First-principles data

| formula | space group | functional | result |
|---|---|---|---|
| V16BeAg8Ca3O48 | P1, triclinic | DFT-PBEsol | volumetric mass density 4.11 g/cm3; E_hull (compound itself excluded from the hull) 25 meV/atom |
| Ti3Zr4Ge2C6 | P6_3/mmc, hexagonal | DFT-PBEsol | volumetric mass density 6.19 g/cm3; E_hull (compound itself excluded from the hull) 86 meV/atom; D(EF) 0.17 per eV per atom |
| lithium orthovanadate | I-42m, tetragonal | DFT-r2SCAN | volumetric mass density 2.69 g/cm3; E_hull (compound itself excluded from the hull) 17 meV/atom; cohesive energy 5.13 eV atom⁻¹ |
| Zn3WO6 | P-421m | DFT-HSE06 | theoretical bandgap 3.6 eV |
| ReTi15La16Ge16 | I-42m, tetragonal | DFT-r2SCAN | formation energy -0.7 eV atom⁻¹ |
| MgLi2Br4 | Fmmm, orthorhombic | r2SCAN+rVV10 | volumetric mass density 3.71 g/cm3; E_hull (compound itself excluded from the hull) 28 meV/atom; cohesive energy 3.27 eV atom⁻¹ |
| CuNiTeSe3O10 | P1 | r2SCAN+U+rVV10 | G-modulus 20 GPa; Young's modulus (Y) 51 GPa |
| Nb2SnPbS4 | R-3m, rhombohedral | r2SCAN+rVV10 | volumetric mass density 6.40 g/cm3; E_hull (compound itself excluded from the hull) 29 meV/atom; cohesive energy 5.06 eV atom⁻¹; D(EF) 0.23 per eV per atom |